Computed values

When the Be + V system (two neutral atoms in free space) (spin treatment: unrestricted, state: lowest found) is calculated with scalar-relativistic r²SCAN (remark: spin-contaminated, so the true ground state's may differ), the number of spin-up minus spin-down electrons with the atoms 0.2 Å apart is 1, the number of spin-up minus spin-down electrons with the atoms 1.4 Å apart is 3, the number of spin-up minus spin-down electrons with the atoms 1.5 Å apart is 5, the number of spin-up minus spin-down electrons with the atoms 1.6 Å apart is 5 and the number of spin-up minus spin-down electrons with the atoms 1.8 Å apart is 5.
We ran scalar-relativistic ωB97M-V on an isolated pair of neutral Co and Pb atoms (lowest electronic state found, spin-unrestricted) (remark: unlike r2SCAN's) and found that its number of spin-up minus spin-down electrons with the atoms 0.4 Å apart is 1 and its number of spin-up minus spin-down electrons with the atoms 1.6 Å apart is 3.